First-principles data

crystal & system & method & remark & relative enthalpy ΔH at 298 K (isolated reactants taken as zero) [kJ/mol] \\
\hline
reactant complex of the gas-phase oxidative addition Ru(cod)(CO)2 + H2O → RuH(cod)(OH)(CO)2 & singlet; cod: 1,5-cyclooctadiene & ωB97M-V//ωB97X-D3(BJ) & not checked against measurements & -33.2 \\
product complex of the gas-phase ligand exchange Sn(N(CH3)2)4 + Al(CH3)3 → Sn(N(CH3)2)3(CH3) + Al(N(CH3)2)(CH3)2 & singlet & PW6B95-D3(BJ)//ωB97X-D3(BJ) & not checked against measurements & -209.0 \\